Calculated properties

Compound  Symmetry  System  Method  Excess energy per unit surface area vs. the bulk and free H2 molecules [J/m2]
diamond cubic Si  #227  (001) surface, H-passivated thin film, t = 5.4 Å  PET-OMAD-S (machine-learned potential)  0.413
zinc blende SiGe  #216  (110) surface, H-passivated thin film, t = 21.5 Å  PET-OMAD-S (machine-learned potential)  0.233
diamond-cubic Ge  -  (001) surface, H-passivated thin film, t = 8.6 Å  GGA-PBE  0.606